Computed values

## rhombohedral BaCaScNbO6 (R3)
revTPSS results
hole mass (harmonic mean over directions): 3.212 m_e

## CS2 (Pbcn), at 6 GPa
HSE06+D3(BJ) results
hole mass (harmonic mean over directions): 0.590 m_e

## monoclinic NiN4H6O4 (C2/m), at 2 GPa
vdW-DF-cx results
remark: doubtful
hole mass (harmonic mean over directions): 7.672 m_e

## orthorhombic CsMg2Zn2As3 (Pmmm)
LDA results
hole mass (harmonic mean over directions): 0.249 m_e